| formula | symmetry | theory | lowest optical phonon at the zone centre (negative if imaginary) [cm⁻¹] |
|---|---|---|---|
| WMo3S8 | Pmm2 | MACE-MPA-0+D3(BJ) (machine-learned potential) | 22.53 |
| cubic Laves phase LuAl2 | Fd-3m | PBEsol | 111.4 |
| Sn2GeC | P3m1 | SevenNet-l3i5 (machine-learned potential) | 61.23 |
| In2GaAl3P6 | P3m1 | PBE | 39.74 |